Computed values

Crystal; Symmetry; Case; Method; Remark; Result
trigonal W3MoSe2Te6; P3m1, trigonal; -; rev-vdW-DF2; -; volume 24.1 Å³/atom
Cr3MnSe8; R-3m; -4.5% biaxial strain in the (0001) plane, other dimensions held; r²SCAN-L; -; "density of states within about 0.4 eV of the Fermi level 0.473 states/eV per atom; spin polarisation near the Fermi level 64.81 %; largest spin moment on one atom 2.967 μB"
rhombohedral CaMgC2N4; R-3m, rhombohedral; -; PET-OMat-S (machine-learned potential); -; formation energy -0.81 eV/atom
tetragonal PuIn3; P4/mmm, tetragonal; biaxially strained by +2.4% in the (001) plane; DFT (PBEsol); not the ground state; "density of states within about 0.4 eV of the Fermi level 2.050 states/eV per atom; largest spin moment on one atom 5.154 μB; energy relative to the unstrained cell 7.823 meV/atom; mean in-plane stress, positive in tension 2.169 GPa"
cubic Hf4BC3; Pm-3m, cubic; uniaxial [111] strain of +0.8%; r2SCAN meta-GGA; -; volume 12.8 Å³/atom
orthorhombic AlBiSe; Cmc21, orthorhombic; -; r2SCAN meta-GGA; -; density of states within about 0.2 eV of the Fermi level 0.152 states/eV per atom
hexagonal Hf3Co2Ga3; P-62m, hexagonal; in the Ti3Co2Ga3 lattice; r2SCAN meta-GGA; -; "mean distance to the nearest neighbour 2.536 Å; mean distance from the Hf site to its 12 nearest neighbours 2.730 Å"
rhombohedral KTlI2; R-3m, rhombohedral; 4 GPa; HSE06 hybrid DFT; -; "calculated smallest direct gap 3.555 eV; hole mass (harmonic mean over directions) 0.649 m_e"
trigonal Co3Pt2; P-3m1, trigonal; -; WC; -; "density of states within about 0.2 eV of the Fermi level 0.964 states/eV per atom; spin polarisation near the Fermi level -37.23 %; largest spin moment on one atom 1.865 μB"
hexagonal LaPd3Ni2; P6/mmm, hexagonal; -; N12; -; "density of states within about 0.2 eV of the Fermi level 0.981 states/eV per atom; shear modulus (Hill average) 54.09 GPa; Young's modulus (Hill average) 143.4 GPa; elastic constant C11 197.1 GPa; elastic constant C12 107.2 GPa; elastic constant C13 100.2 GPa"
orthorhombic TiMnPdCd; Pmmm, orthorhombic; biaxially strained by -0.75% in the (010) plane; DFT (PBEsol); doubtful; "lattice constant a 3.529 Å; lattice constant b 4.056 Å; lattice constant c 4.204 Å; density 8.874 g/cm³; mean distance to the nearest neighbour 2.688 Å; shortest distance from Ti to its first shell of neighbours 2.688 Å"
trigonal Ge5Si10C; P3m1, trigonal; -; r2SCAN meta-GGA; -; volume 19.7 Å³/atom
GeS2; I-42d; +2% biaxial strain in the (100) plane; HSE06 hybrid DFT; -; "calculated smallest direct gap 3.805 eV; energy relative to the unstrained cell 3.496 meV/atom; mean in-plane stress, positive in tension 1.103 GPa"
tetragonal CeIrAl4Ga2; P4/mmm, tetragonal; +4.5% [110]/[001] shear strain; optB88-vdW; -; density of states within about 0.2 eV of the Fermi level 1.008 states/eV per atom
cubic PrPd2In; Fm-3m, cubic; in the PrAg2In lattice; OFR2; -; net magnetic moment 0.56 μB/atom
tetragonal MnPd5As; P4/mmm, tetragonal; biaxially strained by -3% in the (001) plane; r2SCAN meta-GGA; not the ground state; "density of states within about 0.4 eV of the Fermi level 0.361 states/eV per atom; largest spin moment on one atom 4.203 μB"